| Formula | Symmetry | Method | net spin moment [Bohr magnetons per atom] |
|---|---|---|---|
| EuPdGa2 | Cmcm | r²SCAN | 1.78 |
| Li3FeO4 | C2/m | r2SCAN+U | 0.00 |